DFT results

At the r2SCAN level, an O atom (bonded to 1 In, 1 Ga and 1 Zn; 3.20 Å from the defect) at interstitial H (charge +1; as a hydroxyl; nearest metals Ga at 2.4 Å, Zn at 2.5 Å, Zn at 2.7 Å, Zn at 2.7 Å and Zn at 3.2 Å) in low-density amorphous structure of InGaZnO4 at 4.75 grams per cubic centimetre (remark: such values missed their lab check; a learned potential made the glass) shows a quadrupole coupling C_Q of ¹⁷O of 5.27 MHz and a field-gradient asymmetry η of 0.47.